First-principles data

CaGaO(BO3) in Ccc2, (110) surface, ending in Ca over O and B, from the bulk band edges / HSE06 / electron affinity: 0.91 eV
Sc₂Mg₂CuAu₂Zn in P4̄m2, (101) surface, CuZn-terminated, with 2 Sc beneath / r2SCAN / work function: 3.85 eV
Gd₂WO₆ in P2₁2₁2₁, (120) surface, terminated by a half-occupied layer of O, with a half-occupied layer of O and O beneath / r2SCAN / surface energy: 0.98 J/m2
KErO₂ in R3̄m, Er-site Mg / r2SCAN with HSE06 band edges / unpaired electrons outside 4f shells (charge +1): 0.00 / unpaired electrons outside 4f shells (charge 0): 1 / unpaired electrons outside 4f shells (charge -1): 0.00
LaNiSb₂ in P4/nmm, (001) surface, La-terminated, with Sb beneath / r2SCAN / work function: 2.16 eV
Zn₄O(AsO₄)₂ in P2₁/c, interstitial H / r2SCAN with HSE06 band edges / transition level above valence band (+1/0): 3.77 eV / transition level below conduction band (+1/0): 0.04 eV
YRh2Ge2 in I4/mmm, (101) surface, ending in half a plane of Y over Rh / r2SCAN / surface energy: 1.69 J/m2
Cr0.75Mn0.25Si in P213, random alloy / r2SCAN / mixing energy: 2.2 meV/atom / interaction parameter: 0.024 eV per shared site / net spin moment: 0.45 μB/atom / density: 5.53 g/cm³ / volume above Vegard's law: -0.6 %